{"compound": "Ti2PtCu", "space_group": "P4/mmm, tetragonal", "method": "r²SCAN", "states at the Fermi level per eV per atom of its element (Ti 3d)": 1.12, "states at the Fermi level per eV per atom of its element (Pt 5d)": 0.35, "states at the Fermi level per eV per atom of its element (Cu 3d)": 0.20}
{"compound": "Ba3Bi2ThO9", "space_group": "P-3m1", "method": "r²SCAN", "states at the Fermi level per eV per atom of its element (Ba 5d)": 0.00, "states at the Fermi level per eV per atom of its element (Bi 6s)": 0.050, "states at the Fermi level per eV per atom of its element (Bi 6p)": 0.007, "states at the Fermi level per eV per atom of its element (Th 6d)": 0.008, "states at the Fermi level per eV per atom of its element (Th 5f)": 0.017, "states at the Fermi level per eV per atom of its element (O 2p)": 0.025}
{"compound": "RbPd2Te3", "space_group": "R-3m, rhombohedral", "method": "r2SCAN+rVV10", "volume [Å³ per atom]": 30.5}
{"compound": "Ba3Zn2Bi4", "space_group": "C2/m, monoclinic", "method": "r2SCAN+rVV10", "mean interband ε2 from 800 to 2500 nm": 4.0}
{"compound": "Ba2Cu2SbP", "space_group": "P-6m2, hexagonal", "method": "r2SCAN+rVV10", "electrons per atom (filled shells, Ba 5p)": 6.0, "band centre from the Fermi level (filled shells, Ba 5p) [eV]": -13.94, "electrons per atom (filled shells, Cu 3d)": 9.8, "band centre from the Fermi level (filled shells, Cu 3d) [eV]": -3.20, "electrons per atom (filled shells, Sb 5s)": 1.7, "band centre from the Fermi level (filled shells, Sb 5s) [eV]": -9.56}
{"compound": "Cu5Ag2", "space_group": "C2/m, monoclinic", "method": "r²SCAN", "states at the Fermi level [per eV per atom]": 0.28}
{"compound": "HoMo2SbO9", "space_group": "C2/c, monoclinic", "method": "r²SCAN", "electron density of states mass [m_e]": 3.3, "effective density of conduction states at 300 K [per cm³]": 1.5e+20, "distance to the next conduction band [eV]": 0.03, "hole mass [m_e]": 13, "hole density of states mass [m_e]": 8.8, "effective density of valence states at 300 K [per cm³]": 6.5e+20}
{"compound": "MgCdSnO4", "space_group": "Imma", "method": "r²SCAN", "elastic constant (C44) [GPa]": 77.6, "elastic constant (C55) [GPa]": 64.9, "elastic constant (C66) [GPa]": 31.2}
{"compound": "C9H9NO5S", "space_group": "P-1, triclinic", "method": "r2SCAN+rVV10", "mean electron mass [electron masses]": 7.50}
{"compound": "C13H13O5PW", "space_group": "P-1, triclinic", "method": "r2SCAN+rVV10", "mean Bader charge (W) [e]": 1.54, "mean Bader charge (H) [e]": 0.03, "mean Bader charge (C) [e]": 0.21, "mean Bader charge (P) [e]": 1.34, "mean Bader charge (O) [e]": -1.20}
{"compound": "LiSrSeI", "space_group": "R-3m, rhombohedral", "method": "r2SCAN+rVV10", "hole mass (in the ab plane) [m_e]": 1.4, "hole mass (along c) [m_e]": 1.6}
{"compound": "HfTiCSb", "space_group": "P-3m1, trigonal", "method": "r²SCAN", "states at the Fermi level per eV per atom of its element (Hf 5d)": 0.48, "states at the Fermi level per eV per atom of its element (Ti 3d)": 1.15, "states at the Fermi level per eV per atom of its element (C 2p)": 0.085, "states at the Fermi level per eV per atom of its element (Sb 5s)": 0.025, "states at the Fermi level per eV per atom of its element (Sb 5p)": 0.54}